First-principles data

| Compound | Space group | Case | Functional | Remark | Result |
|---|---|---|---|---|---|
| rock salt scandium bismuthide | Fm-3m | - | r²SCAN | - | volume 27.1 Å³ per atom |
| trigonal K3O8V3 | P-3m1 | - | HSE06, on the structure from r2SCAN+U | - | electronic permittivity 3.58 |
| monoclinic Na2Se3U | C2/m | - | r2SCAN+rVV10 | - | shear modulus 22 GPa; Young's modulus 56 GPa |
| monoclinic gadolinium pyrosilicate | P2_1/c | - | Boltzmann equation in r2SCAN | - | share of the lattice thermal conductivity that is tunnelling between modes at 300 K by the Boltzmann equation in r2SCAN 14.91 %; mean width of the phonons, as a share of their frequency, in r2SCAN at 300 K 1.8 % |
| tetragonal AlNi4Zr5 | P4/m | - | r2SCAN, from the Fermi surface | - | mean plasma frequency 2.65 eV |
| Sr2CaSi2N2 | P21/m | - | r²SCAN | - | volume 20.8 Å³ per atom |
| rhombohedral AlCOY | R-3m | - | G0W0 from r2SCAN | - | computed band gap by G0W0, as the ionisation rates use it 1.48 eV; lifetime of electrons 15 eV above the conduction bottom by G0W0 0.71 fs |
| rhombohedral Ba2O16Zr7 | R-3 | - | DD-r2SCANH with spin-orbit coupling | - | excess of the least direct gap over the band gap by DD-r2SCANH 0.23 eV |
| YAlN2 | Pmc21 | - | r²SCAN | - | volume 13.8 Å³ per atom |
| orthorhombic C4RuSc3 | Immm | (112) slab | r²SCAN | - | work function 3.49 eV |
| TiZn2Al | P4/mmm | - | r2SCAN, intrinsic part, bands filled at 300 K | - | spin Hall conductivity in r2SCAN -5 ħ/e S/cm |
| Sn2O3 | R-3 | - | HSE | - | computed least direct gap 3.54 eV; density 5.03 g/cm³; energy above competing phases 47 meV/atom |
| orthorhombic MoO3Y | Pnma | - | Boltzmann equation in r2SCAN+U | - | share of the lattice thermal conductivity that is tunnelling between modes at 300 K by the Boltzmann equation in r2SCAN+U 30.77 %; mean width of the phonons, as a share of their frequency, at 300 K by the Boltzmann equation in r2SCAN+U 6.58 % |
| cubic Cu4MnSn | F-43m | - | r²SCAN | - | volume 13.8 Å³ per atom |
| monoclinic CoMg2Nb2O8 | C2/c | - | r²SCAN | - | formation energy -2.68 eV per atom |
| tetragonal lead tellurite | - | - | r2SCANh | - | formation energy -1.19 eV per atom |
| cubic platinum digermanide | Fm-3m | (110) slab | r²SCAN | - | work function 4.65 eV |
| rhombohedral Mo2TaTi2 | R-3m | - | G0W0 from r2SCAN | - | lifetime of electrons at 2 eV by G0W0 6.2 fs; inelastic mean free path of electrons at 2 eV by G0W0 2.6 nm; inelastic mean free path of electrons at 5 eV by G0W0 0.5 nm; lifetime of holes at 2 eV by G0W0 3.6 fs; inelastic mean free path of holes at 2 eV by G0W0 0.9 nm |
| orthorhombic Cd2MgSe3 | Cmc2_1 | - | r2SCAN+rVV10 | - | formation energy -0.97 eV per atom |
| tetragonal Ag2BGaO4 | I-4 | - | r2SCAN+rVV10 | - | volume 11.1 Å³ per atom |
| GaS | R3m | temperature: 300, mass of: S, mass: 79.0 | Boltzmann equation in r2SCAN+D4, with S's mass set to 79 | - | mean lattice thermal conductivity at 300 K by the Boltzmann equation in r2SCAN, with one element's mass changed 24.31 W/(m K); lattice thermal conductivity in its best direction at 300 K by the Boltzmann equation in r2SCAN, with one element's mass changed 35.53 W/(m K); lattice thermal conductivity in its worst direction at 300 K by the Boltzmann equation in r2SCAN, with one element's mass changed 1.87 W/(m K); ratio of the best direction's lattice thermal conductivity to the worst's at 300 K by the Boltzmann equation in r2SCAN, with one element's mass changed 19.00; mean lattice thermal conductivity with one isotope of each element at 300 K by the Boltzmann equation in r2SCAN, with one element's mass changed 25.34 W/(m K); mean width of the phonons, as a share of their frequency, at 300 K by the Boltzmann equation in r2SCAN, with one element's mass changed 0.58 % |
| GaAlSb2 | R3m | - | AMSET without the carriers' screening of phonons (r2SCAN's bands fitted to HSE06's, with spin-orbit coupling) | - | Seebeck coefficient with 10¹⁹ electrons per cm³ at 900 K by AMSET -243 μV/K; rate at which polar phonons scatter electrons in the pure crystal at 900 K 14.1 per ps |
| orthorhombic IrTeY4 | Pnma | (101) slab | r²SCAN | - | work function 3.08 eV |
| tondiite (Cl2Cu3H6MgO6) | - | temperature: 300, grain: 50, mass of: Cl, mass: 137.3 | Boltzmann equation in r2SCAN+U, with Cl's mass set to 137.3 | - | mean width of the phonons, as a share of their frequency, at 300 K by the Boltzmann equation in r2SCAN+U, with one element's mass changed 3.37 %; share of the lattice thermal conductivity that is tunnelling between modes at 300 K by the Boltzmann equation in r2SCAN+U, with one element's mass changed 7.80 %; share of the heat-carrying phonons' scattering that is by four-phonon collisions at 300 K by the Boltzmann equation in r2SCAN+U, with one element's mass changed 12.3 %; free path beyond which half of the heat is carried at 300 K by the Boltzmann equation in r2SCAN+U, with one element's mass changed 20.0 nm |
| Sr2ErNbO6 | P21/c | - | HSE | 4f levels left out | computed band gap 4.89 eV |
| Li2BeSiS4 | I-4 | - | r²SCAN | - | bulk modulus 54 GPa |
| tetragonal SiTi2 | I4/mmm | - | r2SCAN, from the Fermi surface | - | mean plasma frequency 3.23 eV |
| BiNiTe | P213 | - | r2SCAN+rVV10 | - | shear modulus 46 GPa; Young's modulus 117 GPa |
| triclinic AgFeO7V2 | P-1 | - | r²SCAN | - | formation energy -2.03 eV per atom |
| tetragonal zinc cyanamide | I-4m2 | - | r2SCAN+rVV10 | - | formation energy -0.16 eV per atom |
| rhombohedral InIrO6Sr3 | R-3c | gap: HSE06, wavelength: 285, period: 100, width: 30, height: 150 | Meep, on r2SCAN with the gap of HSE06 | - | wire-grid extinction ratio at 285 nm 7.9 dB; wire-grid transmittance at 285 nm 77 % |
| ZrVO4 | C2/c | temperature: 300 | Boltzmann equation in r2SCAN | - | mean width of the phonons, as a share of their frequency, at 300 K by the Boltzmann equation in r2SCAN 1.78 %; share of the lattice thermal conductivity that is tunnelling between modes at 300 K by the Boltzmann equation in r2SCAN 6.04 % |